clean tungsten (110) surface, reaction [C6H5N]H* + Ru(EtCp)2 → [C6H5N]Ru(EtCp)* + EtCpH (Ru(EtCp)2 = bis(ethylcyclopentadienyl)ruthenium) at a full inhibitor layer of aniline (bound by aniline → C6H6N* + ½ H2; 2.7 per nm²), 1.48 nm² cell, gas at 10 Pa
functional: transition-state theory on optB88-vdW//r2SCAN+rVV10
remark: not checked against measurements; an upper limit; assumes that the by-product leaves freely; the final products' energy is unknown; with estimated vibrations
log10 of the net rate per site in s⁻¹, ignoring competing reactions (150 °C): -23.9
log10 of the net rate per site in s⁻¹, ignoring competing reactions (250 °C): -19.7
log10 of the net rate per site in s⁻¹, ignoring competing reactions (350 °C): -16.8